First-principles data

## MgAs2 (I4122)
r2SCAN+rVV10 results
ρ_calc: 4.04 g/cm^3
ΔE vs. competing phases: 48 meV/atom
energy of cohesion: 3.06 eV atom⁻¹

## Ga2MnS4 (I-4)
DFT (r2SCAN) results
ρ_calc: 3.50 g/cm^3
ΔE vs. competing phases: -17 meV/atom
energy of cohesion: 3.88 eV atom⁻¹
measured: Ga2MnS4 (α, C2/c): density = 3.6 g/cm³ (X-ray density)

## V2Cu2CaO8 (P21/c)
r2SCAN+U results
ρ_calc: 3.89 g/cm^3
ΔE vs. competing phases: 17 meV/atom

## Nb3CoS6 (P6322)
r2SCAN+rVV10 results
ρ_calc: 5.12 g/cm^3
ΔE vs. competing phases: -13 meV/atom
energy of cohesion: 5.58 eV atom⁻¹
N(EF): 0.37 per eV per atom
measured: density = 5.14 g/cm³ (X-ray)

## Rb2HfF6 (P-3m1)
DFT (r2SCAN) results
ρ_calc: 4.99 g/cm^3
ΔE vs. competing phases: -20 meV/atom
energy of cohesion: 5.16 eV atom⁻¹

## AlGa4Co (I4/mcm)
DFT (r2SCAN) results
ρ_calc: 6.58 g/cm^3
ΔE vs. competing phases: 36 meV/atom
energy of cohesion: 3.42 eV atom⁻¹
N(EF): 0.38 per eV per atom

## CoCaBaN2 (P4/nmm)
DFT (r2SCAN) results
ρ_calc: 4.62 g/cm^3
ΔE vs. competing phases: 82 meV/atom
energy of cohesion: 4.30 eV atom⁻¹

## CrMg3O6 (R-3)
DFT (r2SCAN) results
ρ_calc: 3.63 g/cm^3
ΔE vs. competing phases: 211 meV/atom
energy of cohesion: 4.91 eV atom⁻¹

## Sn2InFe3 (P6/mmm)
r2SCAN+rVV10 results
ρ_calc: 8.03 g/cm^3
ΔE vs. competing phases: 32 meV/atom
energy of cohesion: 4.03 eV atom⁻¹
N(EF): 0.39 per eV per atom

## CrNbB (Pnma)
DFT (r2SCAN) results
ρ_calc: 7.53 g/cm^3
ΔE vs. competing phases: 86 meV/atom
energy of cohesion: 5.85 eV atom⁻¹
N(EF): 0.40 per eV per atom

## Sc3GeN2 (P63/mmc)
r2SCAN+rVV10 results
ρ_calc: 4.70 g/cm^3
ΔE vs. competing phases: 47 meV/atom
energy of cohesion: 6.14 eV atom⁻¹
N(EF): 0.18 per eV per atom

## CoZr2Si2 (C2/m)
DFT (r2SCAN) results
ρ_calc: 6.18 g/cm^3
ΔE vs. competing phases: -7 meV/atom
energy of cohesion: 5.98 eV atom⁻¹
N(EF): 0.37 per eV per atom

## α-quartz BeF2 (P3121)
DFT (r2SCAN) results
ρ_calc: 2.40 g/cm^3
ΔE vs. competing phases: -2038 meV/atom
energy of cohesion: 5.36 eV atom⁻¹
measured: BeF2 (amorphous): density = 1.986 g/cm³ (298 K); BeF2 (cristobalite): cohesive energy = 4.94 eV per atom

## B19 IrMo (Pmma)
DFT (r2SCAN) results
ρ_calc: 16.24 g/cm^3
ΔE vs. competing phases: -69 meV/atom
energy of cohesion: 6.72 eV atom⁻¹
N(EF): 0.65 per eV per atom

## C15 Co2Ta
DFT (r2SCAN) results
ρ_calc: 12.89 g/cm^3
ΔE vs. competing phases: 34 meV/atom
energy of cohesion: 5.91 eV atom⁻¹
N(EF): 0.68 per eV per atom
measured: Co2Ta (α, MgZn2 type, P63/mmc): density = 12.73 g/cm³ (X-ray density, X-ray diffraction)

## ordered Cs0.75Li0.25Pb (Cmcm)
DFT (r2SCAN) results
ρ_calc: 5.94 g/cm^3
ΔE vs. competing phases: -19 meV/atom
energy of cohesion: 2.27 eV atom⁻¹